formula, space group, functional, result
AsGePZn, Cc, r²SCAN, bulk modulus 77 GPa
Sc3C4, P4/m, "a learned potential, harmonic, on a structure that the potential relaxed and DFT didn't", "lowest optical phonon at Γ (negative if imaginary) by a learned potential 68 cm⁻¹; highest phonon at Γ without the LO shift by a learned potential 1727 cm⁻¹; lowest phonon among the waves that double the cell (negative if imaginary) by a learned potential 39 cm⁻¹; most imaginary phonon (negative, or 0 if there is none) by a learned potential 0 cm⁻¹; top of the phonon spectrum by a learned potential 1728 cm⁻¹; mean phonon frequency by a learned potential 444 cm⁻¹"